Antimony substituting for hafnium in ordered Hf0.5Zr0.5O2 [I41md, tetragonal] (1 in 4) was studied in PBEsol, where its net magnetic moment of the simulation cell (spin only) equals 1 μ_B and its largest on-site spin moment equals 0.187 μ_B.

A neutral Cu interstitial in SnAl2O4 [Ama2] (42-atom cell) was studied in GAM, where its net magnetic moment of the simulation cell (spin only) equals 1 μ_B and its largest on-site spin moment equals 0.181 μ_B.

Within HSE06, Mn substituting for Sb in CuSbSe [P213] (1 in 8) is found to have a net magnetic moment of the simulation cell (spin only) of 4.823 μ_B and a largest on-site spin moment of 4.608 μ_B.

Gold substituting for germanium in scheelite-type hafnium germanate (1 in 4) was studied in PBEsol, where its net magnetic moment of the simulation cell (spin only) equals 1 μ_B and its largest on-site spin moment equals 0.322 μ_B.

Within r2SCAN, a neutral vanadium vacancy defect (8-fold site) in V3O7 (trivanadium heptoxide) [Pmmn, orthorhombic] (40-atom cell) is found to have a net magnetic moment of the simulation cell (spin only) of 1 μ_B and a largest on-site spin moment of 0.804 μ_B.

A neutral gold-on-sulfur antisite defect (site 3 of 4) in AuAsS4 [P-1, triclinic] (36-atom cell) was studied in PBEsol, where its net magnetic moment of the simulation cell (spin only) equals 1 μ_B and its largest on-site spin moment equals 0.238 μ_B.

Bromine substituting for oxygen (site 1 of 4) in beta-barium orthotitanate (1 in 16) was studied in mBEEF, where its net magnetic moment of the simulation cell (spin only) equals 1 μ_B and its largest on-site spin moment equals 0.604 μ_B.

Within r2SCAN, Sb substituting for Mg in orthorhombic MgSiN2 [Pna21] (1 in 8) is found to have a net magnetic moment of the simulation cell (spin only) of 1 μ_B and a largest on-site spin moment of 0.210 μ_B.

Within PBEsol, zinc substituting for germanium in phenacite-type germanium nitride (1 in 18) (remark: doubtful: the moment doesn't fit the electron count, so bands are partly filled on this k-mesh) is found to have a net magnetic moment of the simulation cell (spin only) of 1.666 μ_B and a largest on-site spin moment of 0.432 μ_B.

Within r2SCAN+D3(BJ)-ATM, Ge substituting for N (site 3 of 4) in In3N2P [P1] (1 in 8) (remark: doubtful) is found to have a net magnetic moment of the simulation cell (spin only) of 0.219 μ_B and a largest on-site spin moment of 0.094 μ_B.

A neutral cobalt vacancy defect (next to 12 Co) in Co7Cu [Fm-3m, cubic] (32-atom cell) was studied in r2SCAN+rVV10 (remark: doubtful), where its net magnetic moment of the simulation cell (spin only) equals 50.59 μ_B.

Within HSE06, a neutral bromine vacancy defect in a sheet of YBr3 (yttrium bromide) (32-atom cell) is found to have a net magnetic moment of the simulation cell (spin only) of 1 μ_B.

Within r2SCAN, bismuth substituting for nickel in L12 Ni3Fe [Pm-3m, cubic] (1 in 24) (remark: doubtful) is found to have a net magnetic moment of the simulation cell (spin only) of 40.03 μ_B.

Ta substituting for La in fergusonite LaNbO4 [C2/c] (1 in 4) was studied in r2SCAN, where its net magnetic moment of the simulation cell (spin only) equals 2 μ_B and its largest on-site spin moment equals 0.503 μ_B.

Selenium substituting for oxygen (3-fold site) in MgNi4O8 [R-3m, rhombohedral] (1 in 16) was studied in WC (remark: not the ground state), where its net magnetic moment of the simulation cell (spin only) equals 3.963 μ_B and its largest on-site spin moment equals 1.551 μ_B.

P substituting for Te (site 1 of 2) in CsRbAg2ZrTe4 [P2] (1 in 16) was studied in r2SCAN+rVV10, where its net magnetic moment of the simulation cell (spin only) equals 1 μ_B and its largest on-site spin moment equals 0.344 μ_B.

Within rVV10, lithium substituting for vanadium (4-fold site) in β-vanadium pentoxide [P21/m, monoclinic] (1 in 8) is found to have a net magnetic moment of the simulation cell (spin only) of 4 μ_B and a largest on-site spin moment of 0.969 μ_B.

Within LDA, silver substituting for magnesium in CaMgTi2O6 [R3, rhombohedral] (1 in 4) (remark: doubtful) is found to have a net magnetic moment of the simulation cell (spin only) of 0.000 μ_B and a largest on-site spin moment of 0.000 μ_B.

A neutral cadmium vacancy defect (site 2 of 3) in Cd5HgTe6 [R3, rhombohedral] (24-atom cell) was studied in r2SCAN+rVV10 (remark: doubtful: the moment doesn't fit the electron count, so bands are partly filled on this k-mesh), where its net magnetic moment of the simulation cell (spin only) equals 1.179 μ_B and its largest on-site spin moment equals 0.149 μ_B.

A neutral scandium vacancy defect (site 2 of 2) in Y3Sc4N7 [R-3m, rhombohedral] (42-atom cell) was studied in PBEsol (remark: doubtful: it relaxed to a cell whose proportions differ from the given one's by over 8%), where its net magnetic moment of the simulation cell (spin only) equals 0.882 μ_B and its largest on-site spin moment equals 0.122 μ_B.

Within PBEsol, platinum substituting for manganese in MgMn2O4 (magnesium manganite) [Fddd, orthorhombic] (1 in 8) is found to have a net magnetic moment of the simulation cell (spin only) of 3 μ_B and a largest on-site spin moment of 3.221 μ_B.

Arsenic substituting for sulfur (site 5 of 7) in HfSn3S7Se [Cm, monoclinic] (1 in 14) was studied in LDA, where its net magnetic moment of the simulation cell (spin only) equals 0.938 μ_B and its largest on-site spin moment equals 0.239 μ_B.

Within LDA, a neutral tin-on-sulfur antisite defect (site 1 of 8) in ZrTi2SnS8 [P3m1, trigonal] (36-atom cell) is found to have a net magnetic moment of the simulation cell (spin only) of 0.000 μ_B and a largest on-site spin moment of 0.000 μ_B.

Within r2SCAN+rVV10, carbon substituting for silicon in nickel orthosilicate spinel (1 in 4) is found to have a net magnetic moment of the simulation cell (spin only) of 16 μ_B and a largest on-site spin moment of 1.670 μ_B.

Cobalt substituting for vanadium (next to 6 N) in Zr4V2C3N3 [P3m1, trigonal] (1 in 6) was studied in PBEsol (remark: doubtful), where its net magnetic moment of the simulation cell (spin only) equals 2.722 μ_B.

Within WC, antimony substituting for molybdenum in wolframite-type magnesium molybdate [P2/c, monoclinic] (1 in 4) is found to have a net magnetic moment of the simulation cell (spin only) of 1 μ_B and a largest on-site spin moment of 0.218 μ_B.

Within PBEsol, indium substituting for tin (next to 6 S) in Sn3PtS7Se [Cm, monoclinic] (1 in 6) (remark: doubtful) is found to have a net magnetic moment of the simulation cell (spin only) of 0.180 μ_B and a largest on-site spin moment of 0.039 μ_B.

Within MS1, a neutral vanadium vacancy defect in Mg2VO3 [Immm, orthorhombic] (48-atom cell) is found to have a net magnetic moment of the simulation cell (spin only) of 1 μ_B and a largest on-site spin moment of 2.548 μ_B.

Magnesium substituting for tungsten in Ba2WO5 [Pnma, orthorhombic] (1 in 4) was studied in r2SCAN, where its net magnetic moment of the simulation cell (spin only) equals 4 μ_B and its largest on-site spin moment equals 0.880 μ_B.

Within PBEsol+SOC, iron substituting for palladium in a sheet of PdGeS3 (1 in 4) (remark: doubtful: the moment doesn't fit the electron count, so bands are partly filled on this k-mesh) is found to have a net magnetic moment of the simulation cell (spin only) of 1.881 μ_B, a largest on-site spin moment of 1.678 μ_B and a maximum absolute site-resolved orbital moment m_orb of 0.093 μ_B.

Within r2SCAN, selenium substituting for iodine in AgFeI4 [I-4, tetragonal] (5% Se) (remark: not the ground state) is found to have a net magnetic moment of the simulation cell (spin only) of 24 μ_B and a largest on-site spin moment of 3.700 μ_B.

A neutral indium vacancy defect in InAlS3 [P63/mmc, hexagonal] (30-atom cell) was studied in LDA (remark: doubtful), where its net magnetic moment of the simulation cell (spin only) equals 0.000 μ_B and its largest on-site spin moment equals 0.000 μ_B.